Computed values

crystal	space group	system	theory	onset of strong absorption (10 per μm) [eV]	reflectance at 589 nm [%]	refractive index at 589 nm	extinction coefficient at 589 nm	refractive index at 193 nm	extinction coefficient at 193 nm
KAlSe2	I4/mcm	+2.4% biaxial strain in the (001) plane	revTPSS	4.018	16.69	2.382	0.000	2.016	2.042
Rb2Na2Ag2SbP	Pm	-	PBEsol	1.452	38.38	3.798	1.278	0.880	1.157
MgCd3SeTe3	P3m1	-	r2SCAN	2.752	23.17	2.846	0.156	1.723	2.004
Bi2SiN2O2	P-3m1	fixed Bi2CN2O2 cell	PBEsol	1.244	25.18	2.897	0.550	2.075	1.852
Pb4SnSeTe4	I4/mmm	-	r2SCAN	1.337	62.98	6.092	3.941	1.266	1.222
Ag2HgSiS4	Pmn21	(001) in-plane biaxial strain of -4.5%, no out-of-plane cell relaxation	GW (G0W0@PBEsol)	2.937	23.16	2.853	0.075	2.434	1.679
indium tungsten nitride (InWN3)	Pmc21	ε_biax = +1% in the (001) plane	HSE06	2.533	35.41	3.934	0.141	2.111	1.734
thallium gallium chloride (TlGaCl6)	C2	-	HSE06+D3	4.183	9.852	1.915	0.000	1.839	0.681
strontium stannate	Imma	-	PBEsol	3.163	15.23	2.280	0.003	2.460	0.754
SnSeTe	I212121	-	evGW@r2SCAN	3.030	22.61	2.813	0.000	1.926	1.879
lead lanthanum niobium oxide (Pb2LaNbO6)	C2/m	-	PBEsol	3.102	23.48	2.880	0.029	1.872	1.656
ZnGa2S2TeSe	P1	-0.8% uniaxial strain along [001]	SCAN+rVV10	2.729	25.82	3.063	0.104	2.120	2.167